Computed values

bare Mo(110) slab, surface Mo atom (bonded to 10 Mo, and to O of the adsorbate; 0.1 Å above the adsorbate-free surface's top heavy atom; one of 2 alike) beside intact adsorbed tricarbonyl(2,3-dimethylbutadiene)ruthenium, coverage 0.89 per nm² by r²SCAN on r²SCAN+rVV10 geometries (remark: at best metastable, as a reacted form is lower) → ground-state Bader charge of Mo 0.20 e, Bader charge of Mo with the core hole (hole charge included) -0.22 e
single Mo adatom on free-standing monolayer h-BN with a six-atom ring vacancy, where it lands by r²SCAN+rVV10 → Bader effective charge of Mo, positive for electron loss 0.93 e, local magnetic moment on the Mo atom from Hirshfeld partitioning 3.48 μ_B, M$_{tot}$ 4 μ_B, minimum Mo–N separation 2.20 angstrom, minimum Mo–B separation 2.27 angstrom
pristine (-111) facet of m-HfO$_{2}$, Mo atom (in F5Mo; bonded to 5 F, and to 2 O of the surface) of reacted MoF6 (split into F5Mo (on Hf and O) and F (on Hf)), coverage 0.76 per nm² by r²SCAN on r²SCAN+rVV10 geometries (remark: other products may be lower) → ground-state Bader charge of Mo 3.03 e
interstitial Mo in porous organosilicate glass (SiCOH) (methyl:Si ratio 2:3), charge +1, mean over cells' lowest sites by DFT (r2SCAN) (remark: the glass is a bond-switching model) → Bader effective charge of Mo, positive for electron loss 1.49 e, M$_{tot}$ 3 μ_B